RPBE//r²SCAN+rVV10 predicts that the removal of one surface atom as CBr2(g) on diamond(100)-(2×1), with one H on each dimer atom, after replacing 15.8 H per nm² by Br (A = 1.01 nm² per surface cell) (remark: not checked against measurements; a rebuilt layer, which a real surface needn't reach; an upper bound; its electronic state is in doubt) has a lowest-energy removal cost among the sites examined, any ligands taken off the surface of 2.60 eV. HSE06 hybrid DFT predicts that a nitrogen-on-boron antisite adjacent to boron-site magnesium in hexagonal boron nitride (at the measured lattice, charge +2, spin 1/2, about C1 symmetry, nucleus: N with 2 B at 1.43 Å and 1 Mg at 1.97 Å, with the most spin) has a ¹⁴N isotropic hyperfine coupling constant of 39.2 MHz, a dipolar hyperfine coupling T of ¹⁴N (A∥ = A_iso + 2T) of 33.2 MHz, a C_Q(¹⁴N) of 4.10 MHz, an electric field gradient asymmetry parameter of 0.45, a Voronoi spin population of the atom of 0.650 electrons and an atomic s spin population ρ_s (PAW sphere) of 0.022 electrons. r²SCAN+rVV10 gives a free-standing (111) slab of polar orthorhombic (Pca21) HfO₂ with 10 cation layers (polar axis along c, clean surfaces) (remark: this method missed its lab check) a (d_1,2 − d_bulk)/d_bulk for cation planes numbered from the +P face of 0.2 %, a (d_2,3 − d_bulk)/d_bulk for cation planes numbered from the +P face of 0.6 %, a (d_3,4 − d_bulk)/d_bulk for cation planes numbered from the +P face of 0.7 %, a (d_4,5 − d_bulk)/d_bulk for cation planes numbered from the +P face of 0.7 %, a (d_5,6 − d_bulk)/d_bulk for cation planes numbered from the +P face of 0.7 % and a (d_6,7 − d_bulk)/d_bulk for cation planes numbered from the +P face of 0.7 %. HSE06-D3(BJ)//r²SCAN+rVV10 predicts that the reaction Zr* + 4 F* + Hdmae(g) → ZrF3(dmae)(g) + HF(g) (dmae = 2-dimethylaminoethoxide) at the added Zr atom (originally bonded to 6 F) on β-ZrF₄(100) + 1 ZrF₄ unit (A = 1.54 nm² per surface cell) (remark: r2SCAN+rVV10 missed its lab check on which materials etch) has an overall reaction energy, normalised to the number of atoms removed of 1.39 eV. r²SCAN on HSE06 geometries gives a vacant oxygen site adjacent to aluminum-site gallium in theta-alumina (charge +1, spin 1/2, on the Al site with 4 O at a mean 1.77 Å and the O site with 3 Al at a mean 1.83 Å, about Cs symmetry, nucleus: O with 1 Ga at 1.87 Å and 3 Al at 1.92 to 1.97 Å, 1.87 Å from the atom with the most spin) (remark: this charge is never the stable one) a nuclear quadrupole coupling constant of ¹⁷O of -2.80 MHz and a Voronoi spin population of the atom of 0.035 electrons. r2SCAN meta-GGA predicts that AlAs (F-43m) (in tension along [221], other stresses relaxed) has a relative change in volume ΔV/V_0 under 15% tensile strain of 8.2 %, a relative change in volume ΔV/V_0 under 17.5% tensile strain of 9.4 %, a relative change in volume ΔV/V_0 under 20% tensile strain of 10.9 % and a relative change in volume ΔV/V_0 under 22.5% tensile strain of 12.6 %. GGA-PBEsol predicts that hafnium carbide (HfC) (Fm3̄m) (tensile axis ∥ [100], all other σ_ij = 0) (remark: past the first instability in r2SCAN) has a Cauchy stress at 10% tensile strain of 30.2 GPa, a Cauchy stress at 12.5% tensile strain of 33.2 GPa, a Cauchy stress at 15% tensile strain of 35.0 GPa, a Cauchy stress at 17.5% tensile strain of 35.9 GPa, a Cauchy stress at 20% tensile strain of 36.1 GPa and a Cauchy stress at 22.5% tensile strain of 35.9 GPa. optB86b-vdW on r²SCAN geometries predicts that titanium-site rhenium in TiTaN₂ (I4₁/amd) (alloy with ordered site occupancies) (remark: not checked against measurements) has a solution energy of Re relative to bulk Re and bulk Ti of 5.05 eV. r²SCAN ΔSCF on r²SCAN+rVV10 geometries predicts that a C atom (in C2F3; bonded to 2 F and C, and to Si of the surface) of reacted hexafluorobutadiene (split into C2F3 (on N and Si), C2F2 (on N and Si) and F (on Si)) on bare β-Si₃N₄ (0001) surface (adsorption density 0.67 nm⁻²) (remark: not checked against measurements; the surface is metastable, as it has a lower form; other products may be lower) has an initial-state C 1s binding energy shift with respect to C bound to 2 F and another C in gaseous C₄F₆ of -0.25 eV. r²SCAN+rVV10 predicts that an O vacancy near the interface of amorphous SiO₂ on monolayer MoS₂ (z = 5.5 Å into a-SiO₂ (z = 0 at interface 2), bonding neighbors: 2 Si) (remark: one site in one model; one charge is only metastable; not converged with the cell's size; the same calculation in HSE06 missed its lab check) has a +2/+1 transition energy above the valence-band top of single-layer MoS₂ of -0.33 eV and a +2/0 transition energy above the valence-band top of single-layer MoS₂ of -1.10 eV. r²SCAN+rVV10 predicts that the reaction SiH3* → SiH2* + H* (further dissociation; following SiH4 → SiH3* + H*; the grafted Si is bonded to three Cu of the surface) on bare Cu(111) (0.88 nm² cell) has a R(Si-H) in the transition-state geometry, bond broken of 2.10 angstrom and a lower limit of the transition-state imaginary frequency of 612 cm⁻¹. r2SCAN meta-GGA predicts that a Ga atom (bonded to 4 O; 2.92 Å from the defect) at an O vacancy (charge 0; the missing O was bonded to 2 Ga and 1 Zn; nearest metals Zn at 1.3 Å, Ga at 1.5 Å, Ga at 2.9 Å, Ga at 3.2 Å and Ga at 3.3 Å) in amorphous In-Ga-Zn oxide (In:Ga:Zn = 1:4:1) (remark: such values missed their lab check; a learned potential made the glass) has a ⁷¹Ga quadrupolar coupling constant C_Q of -23.0 MHz and a quadrupolar asymmetry parameter η_Q of 0.58. ωB97M-V/SMD//B3LYP-D4 predicts that the intermediate in the aqueous oxidation of the Si-H bond of Si(SiH3)3-H (a cluster model of silicon) by H2O2 (2 further explicit waters, etchant at 1 mol/L, multistep oxidation; at this point: adduct) has a Si-H Wiberg bond order (bond to the leaving group) of 0.73, a central Si atomic charge (IAO) of 0.22 e, an IAO charge q(H) of the leaving atom of -0.27 e and a Wiberg index of the Si–O bond just formed of 0.30. PBEsol ΔSCF on r²SCAN+rVV10 geometries predicts that a surface Rh atom (bonded to H and 9 Rh; level with the adsorbate-free surface's top heavy atom; one of 2 alike) beside reacted MeSH (split into CH3S (on Rh) and H (on Rh)) on bare Rh(111) (coverage 1.01 per nm²) (remark: its lab check passed, but had no case like this; other products may be lower) has an E_B(Rh 3d5/2) (E_F = 0, calibrated to one experimental line) of 306.81 eV and a Rh 3d5/2 chemical shift referenced to the substrate's own Rh 3d5/2 line of -0.41 eV. rev-vdW-DF2 predicts that CH₃CH₂OH* → CH₃CH₂O* + H* on Ru(0001) already carrying 11.8 × 10¹⁴ F adatoms/cm² (lateral cell area: 1.02 nm²) (remark: not checked against measurements) has a ΔE of reaction with adsorbates at infinite separation of 0.97 eV. r²SCAN+rVV10 predicts that the etch step (*O)Si(OH)3 + H2O(g) → *OH + Si(OH)4(g) (H2O breaking the last Si-O back bond; once the site has reacted with 2 H2O) on Si₂N₂O (amorphous, surface groups per nm²: 1.7 NH₂, 3.4 OH, 3.4 NH) (at the Si atom initially coordinated to four O atoms at 1.62, 1.63, 1.63 and 1.68 Å, breaking the 1.68 Å bond, 1.18 nm² supercell) (remark: one patch of a glass that a learned potential made; one site of one small amorphous model; the surface is metastable, as it has a lower form) has a net charge on the reacting H atom at the transition state from Hirshfeld population analysis of 0.15 e.